{"formula": "M-phase (P21/c) HfO2 (001) film with 6 layers of metal ions and vacuum on both sides", "case": "with 3 adsorbed H2O per face in a 26 Å² surface unit cell", "xc": "r2SCAN+rVV10", "remark": "not checked against measurements", "mean bond length in cation layer 1 (counted from the surface, mean of both faces) [Å]": 2.125, "mean bond length in cation layer 2 (counted from the surface, mean of both faces) [Å]": 2.124, "mean bond length in cation layer 3 (counted from the surface, mean of both faces) [Å]": 2.125}
{"formula": "C dangling bond back-bonded to three Si atoms near the interface of SiO2 on the polar faces of 4H-SiC (model 2)", "case": "0.8 Å into the 4H-SiC from interface 2, the C face, (000-1), of 4H-SiC against SiO2, total charge 0, reaction: C• + H2 → C-H + H", "xc": "r2SCAN+rVV10", "remark": "one path at one site in one model; the same calculation in HSE06 missed its lab check", "energy of the initial state relative to the neutral dangling bond alone and H2 in the gas [eV]": -0.01, "energy of the transition state relative to the neutral dangling bond alone and H2 in the gas [eV]": 0.78, "energy of the final state relative to the neutral dangling bond alone and H2 in the gas [eV]": 0.16, "reaction energy from separated reactants to separated products [eV]": 0.31}
{"formula": "amorphous InGaZnO4 of low density (5.24 g/cm³)", "case": "Ga atom (neighbours O at 1.78, 1.84, 1.87 and 1.90 Å; nearest metal In at 2.98 Å; 2.31 Å from the defect) at interstitial H (charge +1; as a hydroxyl; nearest metals Ga at 2.3 Å, Zn at 2.6 Å, Zn at 2.8 Å, Ga at 3.3 Å and In at 3.5 Å)", "xc": "r²SCAN", "remark": "such values missed their lab check; a learned potential made the glass", "quadrupole coupling C_Q of ⁷¹Ga [MHz]": 19.5, "field-gradient asymmetry η": 0.52}
{"formula": "chd adsorbed on Si-terminated tetragonal WSi2(112)", "case": "chd: 1,3-cyclohexadiene", "xc": "detailed balance with unit sticking on optB88-vdW//rev-vdW-DF2", "remark": "the same calculation in rev-vdW-DF2 missed its lab check on binding energies", "log10 of the desorption rate constant in s⁻¹ (200 °C)": -3.5, "log10 of the desorption rate constant in s⁻¹ (300 °C)": 0.3, "log10 of the desorption rate constant in s⁻¹ (400 °C)": 2.9}
{"formula": "substitutional I at a top-layer Si site of Ni/Si-terminated NiSi(111)", "case": "indexed with b < a < c, I off-site after relaxation", "xc": "rev-vdW-DF2", "height of I above the clean surface's top atoms [Å]": 0.74, "displacement of I from the lattice site [Å]": 0.80, "distance from I to the nearest Ni [Å]": 2.58, "distance from I to the nearest Si [Å]": 3.13, "Bader charge of I [e]": -0.14, "largest displacement of a host atom [Å]": 0.14}
{"formula": "O2 adsorption complex on clean Cu(111)", "case": "molecular adsorption, coverage 1.14 nm⁻²", "xc": "r2SCAN+rVV10", "net Bader charge on the adsorbate [e]": -1.12, "work function change on adsorption [eV]": 0.38, "magnitude of the adsorbate's Hirshfeld spin moment [μB]": 0.00}
{"formula": "one Sn atom on free-standing pristine monolayer 1H-WS2", "xc": "HSE06+rVV10 on r2SCAN+rVV10 geometries", "remark": "the same calculation in r2SCAN+rVV10 missed its lab check", "binding energy (at its deepest site, against the free atom, positive if bound) [eV]": 0.99, "energy relative to the free atom (at the transition state for passing through) [eV]": 5.90}
{"formula": "ferroelectric LiNbO3", "sg": "R3c", "case": "interstitial Mg", "xc": "HSE06", "remark": "the guest may have taken a host atom's site", "distance from the Mg atom to its nearest neighbour, O (charge +2) [Å]": 2.04, "distance from the Mg atom to its nearest neighbour, O (charge +1) [Å]": 2.04}
{"formula": "amorphous SiO2 surface bearing 4.1 OH groups per nm²", "case": "ethanol adsorbed, supercell area 1.45 nm², p_gas = 10 Pa", "xc": "transition-state theory on optB88-vdW//r2SCAN+rVV10", "remark": "not checked against measurements; one patch of a glass that a learned potential made; the slab has a lower form", "log10 of the equilibrium fractional coverage by the intact molecule, ignoring reactions (250 °C)": -2.7}
{"formula": "unsupported (001) nanosheet comprising 6 cationic layers of orthorhombic Pca21-ZrO2", "case": "polar along c, F⁻ addition (positive face) paired with O-to-F exchange (negative face), 1 of each per cell, in-plane area 27 Å²", "xc": "r2SCAN+rVV10", "remark": "not checked against measurements", "spacing between cation layers 1 and 2 (counted from the polarization's positive face) [Å]": 2.406, "spacing between cation layers 2 and 3 (counted from the polarization's positive face) [Å]": 2.521, "spacing between cation layers 3 and 4 (counted from the polarization's positive face) [Å]": 2.525, "spacing between cation layers 4 and 5 (counted from the polarization's positive face) [Å]": 2.553, "spacing between cation layers 5 and 6 (counted from the polarization's positive face) [Å]": 2.516}
{"formula": "gaseous Si(OMe)(OEt)", "case": "name: ethoxo(methoxo)silicon", "xc": "binary-encounter-Bethe (BEB) theory on Hartree-Fock orbitals with an ωB97M-V threshold", "remark": "not checked against measurements", "total electron-impact ionization cross section at 70 eV [Å²]": 13.7, "total electron-impact ionization cross section at 100 eV [Å²]": 13.5, "total electron-impact ionization cross section at 200 eV [Å²]": 11.0, "total electron-impact ionization cross section at 500 eV [Å²]": 6.54, "total electron-impact ionization cross section at 1000 eV [Å²]": 3.99}
{"formula": "the gas-phase ion-pair formation e⁻ + SF → S⁺ + F⁻ + e⁻", "xc": "PBE0-D3(BJ)//ωB97X-D3(BJ)", "remark": "not checked against measurements", "thermochemical threshold energy at 0 K [eV]": 10.81}
{"formula": "vacant Al site on the (103) surface of tetragonal D0_22 Al3Ti with Al termination", "case": "most stable bulk-truncated termination", "xc": "RPBE", "remark": "the same calculation in r2SCAN missed its lab check on pure metals' adatoms; uses lower magnetic states in which it wasn't relaxed; this ideal face wouldn't be stable in equilibrium", "migration barrier (along [010]) [eV]": 0.54, "migration barrier (across [010]) [eV]": 1.24}
{"formula": "[WF6]⁻ anion in water", "case": "S = 1/2 state in an octahedral environment", "xc": "ωB97M-V/SMD//B3LYP-D4 with 12 explicit outer waters", "total intrinsic atomic orbital charge on the outer waters [e]": -0.10}
{"formula": "diamond cubic Si", "case": "Au_{Si}–Sb_{Si} pair, overall spin moment 2 μB when the defect charge is 0, 1 μB when it is -1", "xc": "r²SCAN", "remark": "the spin is unsure; the carrier changes its orbital on the way; from an extrapolated curve; such barriers missed their lab check, and real ones can be far lower", "classical capture barrier from the configuration-coordinate curves (electron capture at charge 0) [eV]": 0.01, "classical capture barrier from the configuration-coordinate curves (hole capture at charge -1) [eV]": 0.44}
{"formula": "isolated W atom on substrate-free 1H-WS2 single layer with a through-thickness S divacancy, one S atom missing from each face at the same lateral site", "xc": "rev-vdW-DF2 on r2SCAN+rVV10 geometries", "remark": "not checked against measurements", "barrier to pass through the sheet from where it lands [eV]": 3.23}
{"formula": "amorphous In-Ga-Zn oxide (In:Ga:Zn = 4:1:1)", "case": "O atom (bonded to 3 In; 3.09 Å from the defect) at interstitial H (charge -1; as a hydroxyl; nearest metals Ga at 2.5 Å, Zn at 2.7 Å, In at 2.7 Å, Zn at 3.1 Å and In at 3.2 Å)", "xc": "HSE06 on r2SCAN geometries", "remark": "such values missed their lab check; a learned potential made the glass; it may ionize in a larger cell; metals trap two of the electrons, and in HSE06 such forms are almost never as stable as charge +1", "quadrupole coupling C_Q of ¹⁷O [MHz]": 5.96}
{"formula": "bixbyite In2O3", "case": "B_{In} center, 1×10²⁰ cm⁻³ of neutral B_In defects, C2 host site, B relaxed into an interstitial-vacancy-like configuration", "xc": "PBEsol (partly with r2SCAN force constants) + T-matrix and Boltzmann transport", "remark": "the same calculation in r2SCAN missed its lab check", "lattice thermal conductivity at 200 K [W/(m K)]": 12.5, "lattice thermal conductivity at 400 K [W/(m K)]": 6.87, "lattice thermal conductivity at 600 K [W/(m K)]": 4.99}
{"formula": "the gas-phase reaction ZnMe(acac) → Zn(acac) + Me", "case": "acac: acetylacetonato", "xc": "CCSD(T)//PBE0-D3(BJ)", "remark": "the same calculation in ωB97M-V missed its lab check", "bond dissociation enthalpy at 298 K [kJ/mol]": 316.9}
{"formula": "gaseous GaMe(NMe3)", "case": "name: methyl(trimethylamine)gallium", "xc": "binary-encounter-Bethe (BEB) theory on Hartree-Fock orbitals with an ωB97M-V threshold", "remark": "not checked against measurements", "peak total electron-impact ionization cross section [Å²]": 17.2, "electron energy at the peak of the ionization cross section [eV]": 72}
{"formula": "amorphous SiBCN with 8% H (modelled as Si28B24N54C8H10)", "case": "one Ar atom, at one cell's bottleneck, in a ring of 5 Si, 4 B, 1 C and 8 N atoms, centred 1.71 Å from the nearest atom of the undisturbed glass, closest contact Ar to H 1.91 Å", "xc": "transition-state theory on r2SCAN+rVV10", "remark": "not checked against measurements; the glass is a bond-switching model; may hold only below about 10^5 Pa; uncertain by an order of magnitude or more; a real film may be far more permeable", "log10 of the permeability in mol/(m s Pa) (that cell's, dilute gas, 25 °C)": -25.7}
{"formula": "transition state for gas-phase ligand exchange between AlH(CH3)2 and Si2H6 to give AlH2(CH3) and CH3SiH2SiH3", "case": "on the singlet potential energy surface", "xc": "ωB97X-D3(BJ)", "Si-C distance (forming bond) [Å]": 2.24, "Si-C Mayer bond order (forming bond)": 0.56}
{"formula": "amorphous In-Zn oxide (In:Zn = 1:3)", "case": "Zn atom (bonded to 4 O; 2.77 Å from the defect) at interstitial H (charge -1; as a hydroxyl; nearest metals Zn at 2.3 Å, Zn at 2.4 Å, In at 2.7 Å, Zn at 2.7 Å and Zn at 2.8 Å)", "xc": "HSE06 on r2SCAN geometries", "remark": "such values missed their lab check; a learned potential made the glass; it may ionize in a larger cell; metals trap two of the electrons, and in HSE06 such forms are almost never as stable as charge +1", "quadrupole coupling C_Q of ⁶⁷Zn [MHz]": 27.5}
{"formula": "HfCl4 adsorption complex on clean Ru(10-10)", "case": "molecular adsorption, coverage 1.09 nm⁻²", "xc": "rev-vdW-DF2", "shortest bond from adsorbate Hf to surface Ru [Å]": 2.58}